Simulation summary

DFT (r2SCAN) run on BaGaNpO6 in P312 finished: energy spacing of the two uppermost valence bands = 0.04 eV
DFT (r2SCAN) run on Co6 Mg1 Zr5 in Immm finished: spontaneous magnetization = 0.27 T, spin polarization at the Fermi level = 60 %
DFT (r2SCAN) run on Mn1 N1 in P-1 finished: ratio of bulk modulus to shear modulus = 1.47, longitudinal wave speed cL = 6.25 km/s, transverse sound velocity = 3.74 km/s, Debye-averaged speed of sound = 4.13 km/s, Debye temperature TD = 548 K, κ_min = 1.5 W/m-K
DFT (r2SCAN) run on BaAg6Sn4 in P-6m2 finished: Sn 5p electron count per atom (filled states) = 3.2, Sn 5p-band center vs. EF (occupied states) = -2.86 eV
DFT (r2SCAN) run on Pd2 Pt8 Sb1 in C2/m finished: nearest-neighbour bond length d(Pd–Pt) = 2.75 Å, NN Pt–Pt separation = 2.75 Å, nearest-neighbour bond length d(Pt–Sb) = 2.76 Å
r2SCAN shifted to the HSE06 gap run on Ac1 Fe1 N3 in C2/m finished: computed absorption onset relative to the band gap = 0.04 eV, optical absorption edge at 10 μm⁻¹ (direct transitions only) = 2.40 eV, linear absorption coefficient (direct transitions, 589 nm) = 3.1 per μm, maximum theoretical PV efficiency for a 0.5-micrometer-thick absorber (direct absorption only) = 21.0 %
r2SCAN+rVV10 run on As1 Ba8 Bi5 in I-4 finished: As 4s electron count per atom (filled states) = 1.8, As 4s-band center vs. EF (occupied states) = -8.79 eV, As 4p electron count per atom (filled states) = 4.9, As 4p-band center vs. EF (occupied states) = -0.79 eV
r2SCAN+U run on InPuF6 in Fm-3m finished: average Bader volume per In atom = 11.2 Å³, average Bader volume per Pu atom = 19.6 Å³, average Bader volume per F atom = 17.6 Å³